Calculated properties

Task: estimate the r²SCAN+U shifted to the HSE06 gap result for BaCuFeF7 [C2].
Answer: refractive index at 589 nm (nearly perpendicular to the ab plane) 1.55, refractive index at 589 nm (along b) 1.55 and refractive index at 589 nm (at 8° from a) 1.58

Q: What does DFT-r2SCAN give for CuGe12Si16P3 [P1]?
A: The gap slope with pressure is 5.1 meV/GPa, the calculated gap slope with log volume is -0.44 eV, the calculated least direct gap slope with log volume is -2.43 eV and the hydrostatic bulk modulus is 85.9 GPa.

Q: What does r²SCAN+rVV10 give for Fr2LiH3 [Cmcm]?
A: The nearest neighbours (Li–H) is 1.91 Å and the nearest neighbours (Fr–H) is 3.08 Å.

Task: estimate the r²SCAN+rVV10 result for C10H16N8O3 [I41].
Answer: volume 8.5 Å³/atom

Task: estimate the r²SCAN shifted to the HSE06 gap+SOC result for Sr3PbS4 [Pmmm].
Answer: calculated onset above band gap 0.06 eV, onset of direct absorption at 10 per μm 2.47 eV, direct absorption at 589 nm 0.00 per μm and efficiency of an ideal solar cell 0.5 μm thick by direct absorption 17.4 %

Task: estimate the r²SCAN shifted to the HSE06 gap result for scheelite-type barium tungsten oxide.
Answer: onset of direct absorption at 1 per μm 6.43 eV, calculated onset above band gap 0.09 eV, onset of direct absorption at 10 per μm 6.56 eV, direct absorption at 589 nm 0.00 per μm and efficiency of an ideal solar cell 0.5 μm thick by direct absorption 0.0 %

Q: What does r²SCAN+rVV10 give for the potassium protactinium vanadium selenide K3PaV2Se6 [C2/m]?
A: The hole mass (at 6° from [101]) is 21 m_e, the hole mass (at 15° from [10−1]) is 34 m_e and the hole mass (along b) is 37 m_e.

Task: estimate the DFT-r2SCAN result for the actinium manganese scandium sulfide Ac2MnScS6 [P2_1/c].
Answer: mean Bader basin volume (Mn) 10.3 Å³, mean Bader basin volume (Sc) 10.1 Å³, mean Bader basin volume (Ac) 23.7 Å³ and mean Bader basin volume (S) 27.2 Å³